| crystal | symmetry | case | theory | remark | result |
|---|---|---|---|---|---|
| Sn2PtS4Se2 | Cm | - | PET-OMat-S+D3(BJ) (machine-learned potential) | doubtful: it relaxed to a cell whose proportions differ from the given one's by over 8% | cell volume per atom 21.5 A^3/atom |
| tetragonal Fe2Co2Ni(110) surface | I4mm | 3.5 Å film | r²SCAN | - | mean nearest-neighbor separation 2.407 Å; film thickness t from the outermost nuclear positions 1.946 Å; smallest interatomic separation 2.347 Å |
| TiNbMo4Ru2 | R-3m | (10-10) surface, 5.1 Å film | HSE | doubtful: it includes the strain energy of another functional's geometry | E_surf 2.46 J/m^2 |
| rhombohedral In7PAs4Sb2 | R3m | neutral arsenic antisite on the indium site (site 3 of 7), 42-atom cell | GGA-PBEsol | doubtful: it relaxed to a cell whose proportions differ from the given one's by over 8% | total spin moment m_s of the cell 0.110 μB; largest atomic spin magnetic moment 0.018 μB |